Computed values

r2SCAN-D4//ωB97X-D3(BJ) run on gaseous CH2NMe2, name: dimethylaminomethyl radical (remark: not checked against measurements; the ion is at best metastable) finished: anion vertical electron detachment energy (VEDE) = 0.09 eV
PBE0-D3(BJ)//ωB97X-D3(BJ) run on gaseous SiFCl3, name: trichlorofluorosilane (remark: not checked against measurements) finished: anion vertical electron detachment energy (VEDE) = 2.88 eV
B2GP-PLYP-D3(BJ)//ωB97X-D3(BJ) run on gaseous CoF2Cl, name: chlorodifluorocobalt (remark: not checked against measurements; not a one-electron transition, so may not be a spectrum's first strong band) finished: anion vertical electron detachment energy (VEDE) = 4.78 eV
ωB97M-V//ωB97X-D3(BJ) run on gaseous Mo(CO)2(NH3), name: amminedicarbonylmolybdenum (remark: not checked against measurements) finished: anion vertical electron detachment energy (VEDE) = 0.59 eV
B2GP-PLYP-D3(BJ)//ωB97X-D3(BJ) run on gaseous Fe(CO)4(PH3), name: tetracarbonyl(phosphine)iron (remark: not checked against measurements; spin-contaminated) finished: VDE of the anion (dissociated into weakly bound fragments) = 2.57 eV
ωB97M-V//ωB97X-D3(BJ) run on gaseous BF3(OMe2), name: (dimethyl ether)trifluoroboron (remark: not checked against measurements; spin-contaminated) finished: VDE of the anion (dissociated into weakly bound fragments) = 5.39 eV
r2SCAN-D4//ωB97X-D3(BJ) run on gaseous Ta(NtBu)Br, name: bromo(tert-butylimido)tantalum (remark: not checked against measurements) finished: anion vertical electron detachment energy (VEDE) = 1.83 eV
B2GP-PLYP-D3(BJ)//ωB97X-D3(BJ) run on gaseous Ni(CO)3(CNMe), name: tricarbonyl(methyl isocyanide)nickel (remark: not checked against measurements; the double hybrid and the other functionals disagree; spin-contaminated; the ion is at best metastable) finished: anion vertical electron detachment energy (VEDE) = 0.18 eV
ωB97M-V//ωB97X-D3(BJ) run on gaseous ReF, name: rhenium monofluoride (remark: not checked against measurements) finished: anion vertical electron detachment energy (VEDE) = 1.87 eV
ωB97M-V//ωB97X-D3(BJ) run on gaseous Te(iPr), name: isopropyltellurium (remark: not checked against measurements) finished: anion vertical electron detachment energy (VEDE) = 1.74 eV
ωB97M-V//ωB97X-D3(BJ) run on gaseous Ru(PH3), name: (phosphine)ruthenium (remark: not checked against measurements; a ground state's spin is unsure; spin-contaminated) finished: anion vertical electron detachment energy (VEDE) = 0.41 eV
PBE0-D3(BJ)//ωB97X-D3(BJ) run on gaseous Co(O)H2, name: dihydridooxocobalt (remark: not checked against measurements; the double hybrid and the other functionals disagree; a ground state's spin is unsure) finished: anion vertical electron detachment energy (VEDE) = 2.27 eV